Nb5VIn2 (I4/mmm)
functional: HSE06
remark: without LO-TO splitting
highest optical phonon frequency at Γ: 254 cm^-1